DFT results

ordered InAs0.25P0.75 in P-43m, Cu at an interstitial site, an ordered alloy
functional: DFT-HSE06
distance from the Cu atom to its nearest neighbour, P (charge +1): 2.45 Å